According to r2SCAN+rVV10, orthorhombic Rb<sub>4</sub>HCl<sub>3</sub> (space group Cmmm, orthorhombic) has an atomic volume of 33.5 Å^3/atom.
At the r2SCAN+rVV10 level, monoclinic Fr<sub>2</sub>Li<sub>3</sub>Br<sub>5</sub> (space group C2/m, monoclinic) shows a closest Li–Br contact distance of 2.48 angstrom and a closest Fr–Br contact distance of 3.63 angstrom.
According to HSE06, monoclinic C<sub>16</sub>H<sub>13</sub>ClOS (space group Cc, monoclinic) has a computed smallest valence-to-conduction band separation at the same k-point of 2.47 eV and a bandgap calculated with spin–orbit coupling (SOC) of 2.47 eV.
At the r2SCAN level, tetragonal Sc<sub>5</sub>Rh<sub>4</sub>Zn (space group P4/mmm, tetragonal) shows a dip position in the reflection spectrum of 400 nm and a minimum reflectance of the dip of 30 %.
At the r2SCAN level, MgZn2-type DyTc<sub>2</sub> shows a reflectivity for light of wavelength 450 nm of 62 %, a reflectivity for light of wavelength 550 nm of 63 %, a reflectivity for light of wavelength 633 nm of 65 % and a reflectivity for light of wavelength 650 nm of 65 %.
According to r2SCAN, orthorhombic V<sub>6</sub>IrAl (space group Amm2, orthorhombic) has a 3d-projected local density of states at the Fermi level per eV per vanadium atom of 0.45, a 5d-projected local density of states at the Fermi level per eV per iridium atom of 0.18 and a 3p-projected local density of states at the Fermi level per eV per aluminum atom of 0.086.
According to r2SCAN, cubic Ti<sub>3</sub>RhAl<sub>2</sub>N (space group Fd-3m, cubic) has a real relative permittivity (n² − k²) at 633 nm of -3.4 and an ε″(633 nm) of 17.
At the r2SCAN level, hexagonal CaNi<sub>2</sub>Al (space group P6<sub>3</sub>/mmc, hexagonal) shows an imaginary part of the interband dielectric function at 0.5 eV of 9.7, an imaginary part of the interband dielectric function at 0.75 eV of 4.7, an imaginary part of the interband dielectric function at 1 eV of 18, an imaginary part of the interband dielectric function at 1.25 eV of 17, an imaginary part of the interband dielectric function at 1.5 eV of 11 and an imaginary part of the interband dielectric function at 2 eV of 10.